Calculations on FeIr3 in Pm-3m, #221 (+0.75% uniaxial strain along [110]) with PBEsol+DMFT yield a maximum dynamically screened moment of a d shell in the paramagnetic state of 0.845 μB, a maximum short-time (τ = 0) d-shell moment of 2.053 μB and a m*/m_band of 1.427.